DFT results

Y2RhPd3Ge4 in P-4m2 by r2SCAN meta-GGA → formation energy -0.82 eV per atom
Zn4Mg5Ba2 in #12 by r2SCAN meta-GGA → resistivity times mean free path along worst axis 30.1 ×10⁻¹⁶ Ω m²
Pb2YSbO6 in C2/m by r2SCAN meta-GGA → electrons per atom (filled shells, Sb 5s) 0.7, band centre from the valence band top (filled shells, Sb 5s) -7.85 eV, electrons per atom (filled shells, Sb 5p) 1.0, band centre from the valence band top (filled shells, Sb 5p) -4.59 eV, electrons per atom (filled shells, O 2p) 5.0, band centre from the valence band top (filled shells, O 2p) -2.27 eV
WFeO4 in #60 by r2SCAN+U → mean spins with what they induce (Fe) 4 μB
Mn23Lu6 in #225 by r2SCAN meta-GGA → elastic constant (C11) 156 GPa, elastic constant (C12) 29.8 GPa, elastic constant (C44) 68.8 GPa
Ni5ZnSe8 in #216 by r2SCAN meta-GGA → states at the Fermi level per eV per atom of its element (Zn 3d) 0.025, states at the Fermi level per eV per atom of its element (Ni 3d) 0.46, states at the Fermi level per eV per atom of its element (Se 4p) 0.47
CuErSrTe3 in #63 by r2SCAN+rVV10 → electron density of states mass 0.62 m_e, effective density of conduction states at 300 K 1.2e+19 per cm³, distance to the next conduction band 0.32 eV, hole mass 0.54 m_e, hole density of states mass 0.73 m_e, effective density of valence states at 300 K 1.6e+19 per cm³
MnCaSiO4 in #63 by HSE06 hybrid DFT → sizes of the largest moments within atomic spheres (Mn) 4.09 μB